When a neutral indium vacancy (VIn) (next to 2 Ge and 4 S) in In₄GeS₃ [I4/mmm] (32 atoms/cell) is calculated with PBEsol, the electronic density of states near the Fermi level (within about 0.4 eV) is 0.235 states/eV per atom.

We ran SevenNet-l3i5 (machine-learned potential) on Ti₄GeC₂S [Amm2] and found that its atomic volume is 12.9 A^3/atom.

When a neutral manganese vacancy (VMn) in MnK₄Br₆ [R3̄c] (44 atoms/cell) is calculated with LDA, the M_tot per cell is 13 μB and the maximum atom-resolved spin moment is 4.729 μB.

When the (110) Co₃MoW₂ surface [Pmm2] (8.5 Å thick film) is calculated with LDA (remark: doubtful: it includes the strain energy of another functional's geometry), the surface energy σ is 2.96 J/m^2.

We ran r²SCAN on a neutral palladium vacancy (VPd) in AlPd₂Sc₄ [R3̄m] (28 atoms/cell) and found that its electronic density of states near the Fermi level (within about 0.4 eV) is 0.764 states/eV per atom.

When the (010) Sc₂Ge₂Te₅ surface [Cm] (8.8 Å thick film) is calculated with PBEsol, the calculated lowest direct bandgap is 1.027 eV.

When the (100) Cu₄Pt₂Co surface [Immm] (5.3 Å thick film) is calculated with r²SCAN+rVV10, the calculated E_gap is 0.00 eV.

We ran r²SCAN+rVV10 on the (110) surface of HfTi4C5 [I4/mmm] (8.7 Å film) and found that its vacuum work function is 4.39 eV.

We ran HSE06 on arsenic replacing sulfur (AsS) (site 2 of 2) in InSc₃S₆ [R3] (1 out of 24) and found that its calculated largest energy gap near the Fermi level is 1.321 eV, its calculated ε(lowest unoccupied) − ε(highest occupied) is 1.321 eV, its M_tot per cell is 1 μB and its maximum atom-resolved spin moment is 0.455 μB.

We ran r²SCAN on a thin film exposing the (112̄0) face of IrCuS₂ (~14 Å thick, indexed on the ordered crystal's axes) and found that its E_vac − E_VBM is 5.35 eV.

When CoY₃ [Pnma] is calculated with PBEsol, the formation energy per atom is -0.14 eV per atom.

When an isolated sheet of zirconium diiodide is calculated with r²SCAN+D3(BJ)-ATM, the E_vac − E_VBM is 4.32 eV.